First-principles data

* K2WBr3Cl3 in Fmm2: DFT-PBEsol (remark: doubtful: it includes the strain energy of another functional's geometry) energy of mixing from K2WCl6 and K2WBr6 in the Fm-3m structure 4.251 meV/atom